Co₃Zn intermetallic (R-3m), (10-10) surface plane, 5.8 Å thick film; DFT-HSE06; total magnetic moment per atom: 1.4 μ_B/atom